{"formula": "HfZrO4", "sg": "Cmmm", "xc": "LDA", "remark": "doubtful: it includes the strain energy of another functional's geometry", "structural energy difference relative to the Pban form [meV per atom]": 59.03}